First-principles data

compound; symmetry; theory; bulk modulus [GPa]
Ta2MgC; R-3m; PET-OMAD-S (machine-learned potential); 134
Sn3Pd2Mg2Sr2Ge; C2; PBEsol; 61
In2Tl2Br5Cl; P1; PBEsol; 17
Sn2Ru2Ba; I4/mmm; SevenNet-l3i5 (machine-learned potential); 80
ordered Sn0.2Si0.3Ge0.5; R3m; PET-OMAD-S (machine-learned potential); 62
Ga2SbS4; I4/m; HSE06; 16
PdIr7Si4; I-42m; HSE06; 269
Y3MgS; Pm-3m; PBEsol; 63
KBC; P63/mmc; PBEsol; 125
MoSeTe; Pm; rVV10; 41
CaBO3; P1; PBEsol; 66
Cu4LiRh; F-43m; HSE06; 114